Crystal & Symmetry & System & Functional & Remark & Result \\
\hline
tetragonal N₄V₃W₃ & P4mm, #99 & - & r²SCAN & - & average volume per atom 10.4 Å³ per atom \\
tetragonal BiSc₄SeTe₂ & I4/mmm, #139 & - & MS0 & doubtful: it includes the strain energy of another functional's geometry & E_mix (ref. Sc₄BiTe₃ and Sc₄BiSe₃, both I4/mmm) 16.60 meV per atom \\
rhombohedral CoNiRu₂ & R-3m, #166 & (11-20) slab, t_film = 6.5 Å & HSE06 & - & D(E) averaged from about 0.2 eV below to about 0.2 eV above EF 0.443 states/eV per atom; spin polarization near EF -14.86 %; maximum spin magnetic moment on a single atom 2.273 Bohr magnetons \\
cubic F₆MoNa & Fm-3m, #225 & (001) slab, t_film = 12.5 Å & r²SCAN & - & net spin moment 0.12 μ_B/atom \\
BNbO4 & F-43m & N substituting for O, 1 in 16 & HSE06 & - & calculated largest gap near EF 3.449 eV; calculated energy gap between occupied and unoccupied states 1.232 eV; total magnetization of the cell 1 Bohr magnetons; maximum spin magnetic moment on a single atom 0.580 Bohr magnetons \\
rhombohedral AlCu₆ & R-3m, #166 & - & r²SCAN & - & average volume per atom 12.0 Å³ per atom \\
hexagonal As₃K₂Mo₃ & P-6m2, #187 & neutral Hᵢ, 32-atom supercell, elemental reference states & MACE-MPA-0 (machine-learned potential) & - & E_form -0.28 eV \\
monoclinic La₄P₂SbSe & P2/m, #10 & As_P (site 1 of 2), 1-in-8 replacement & MS-PBEl & doubtful: it includes the strain energy of another functional's geometry & energy of substitution 0.04 eV \\
rhombohedral Cu₂PtRh & R3m, #160 & - & PBEsol & - & wavenumber of the lowest-lying optical phonon at the Brillouin zone centre (negative if imaginary) 55.60 cm^-1 \\
rhombohedral B₂Co₃Zr & R-3m, #166 & W_Zr (site 1 of 2), 1-in-6 replacement & HSE06 & - & D(E) averaged from about 0.4 eV below to about 0.4 eV above EF 0.284 states/eV per atom \\
monoclinic Ba₂Se₄V & P2₁/m, #11 & - & r²SCAN & - & average nearest-neighbor distance for selenium atoms 2.333 angstrom \\
NiBi4 & P4/nbm & - & r²SCAN & - & D(E) averaged from about 0.2 eV below to about 0.2 eV above EF 0.453 states/eV per atom \\